We ran DFT (r2SCAN) on the dicobalt carbide (101) surface [Pnnm, no. 58] (Co-terminated, with C beneath) and found that its outward relaxation of surface Co atoms relative to the slab center is -0.26 Å.

When the Ca$_5$Pd$_2$In (101) surface [I4/mcm, no. 140] (terminated by a half-occupied layer of Ca, with Ca and Pd beneath) is calculated with DFT (r2SCAN), the outward relaxation of surface Ca atoms relative to the slab center is -0.09 Å.

When the orthorhombic holmium nickelate (100) surface (terminated by 2 O, with Ho beneath) is calculated with DFT (r2SCAN), the outward relaxation of surface O atoms relative to the slab center is -0.17 Å.

We ran DFT (r2SCAN) on the RbLiO (101) surface [Pnma, no. 62] (terminated by 2 Rb, with O beneath) and found that its outward relaxation of surface Rb atoms relative to the slab center is -0.04 Å.

We ran DFT (r2SCAN) on the Mn$_2$FeGe$_3$ (010) surface [Cmmm, no. 65] (terminated by a half-occupied layer of FeGe, with Ge beneath) and found that its outward relaxation of surface Fe atoms relative to the slab center is -0.02 Å and its outward relaxation of surface Ge atoms relative to the slab center is 0.08 Å.

We ran r2SCAN+U+rVV10 on the CoAuF$_6$ (111) surface [P$\bar{1}$, no. 2] (terminated by F (out of CoAuF$_2$), with a half-occupied layer of F, a half-occupied layer of F, CoAuF (out of CoAuF$_2$) and 2 F beneath) and found that its outward relaxation of surface F atoms relative to the slab center is -0.03 Å.

We ran r2SCAN+rVV10 on the C$_9$H$_{11}$ClCuN$_6$ (100) surface [Pmn2$_1$, no. 31] (H-terminated, with H, CN, 2 C, 2 H, N and CuC$_3$N$_2$H$_3$Cl beneath) and found that its outward relaxation of surface H atoms relative to the slab center is 0.03 Å.

We ran r2SCAN+rVV10 on the platinum diselenide (001) surface [Pbca, no. 61] (Se-terminated, with Pt beneath) and found that its outward relaxation of surface Se atoms relative to the slab center is 0.00 Å.

When the o-zirconium ruthenium phosphide (210) surface (P-terminated, with Zr beneath) is calculated with DFT (r2SCAN), the outward relaxation of surface P atoms relative to the slab center is -0.02 Å.

We ran DFT (r2SCAN) on the Sr$_2$CaMg (100) surface [P4mm, no. 99] (terminated by a half-occupied layer of SrCa, with SrMg beneath) and found that its outward relaxation of surface Sr atoms relative to the slab center is -0.10 Å and its outward relaxation of surface Ca atoms relative to the slab center is -0.20 Å.

We ran DFT (r2SCAN) on the (010) surface of BiMgVO5 [P21/c] (ending in O over O) and found that its outward relaxation of surface O atoms relative to the slab center is -0.28 Å.

When the tetragonal Ru$_2$Ge$_3$ (001) surface (terminated by a half-occupied layer of Ru, with 2 Ge beneath) is calculated with DFT (r2SCAN), the outward relaxation of surface Ru atoms relative to the slab center is -0.29 Å.